Calculated properties

Formula	Space group	Case	Method	Formation energy [eV per atom]
cubic Laves phase YCo2	Fd-3m	no spin	r²SCAN	0.08